Formula; Case; Functional; Remark; Result
AlH(CH3)2 adsorbed on Al/Rh-terminated RhAl(110) precovered with 11.9 F per nm²; 1.01 nm² cell; rev-vdW-DF2; "the surface itself rearranges; an adsorbed state may be short-lived; it may split as it lands; the layer has a lower arrangement that the search missed; may include a further rebuilding of the surface"; "Bader net charge Q_ads 1.03 e; highest harmonic vibrational frequency of the adsorbate 3031 cm-1"
adsorbed atomic H on Si-terminated Mo3Si(110) precovered with 5.9 × 10¹⁴ I atoms/cm²; lateral cell area: 1.35 nm²; rev-vdW-DF2; -; "Bader net charge Q_ads -0.36 e; work function shift upon adsorption 0.00 eV; highest harmonic vibrational frequency of the adsorbate 1309 cm-1"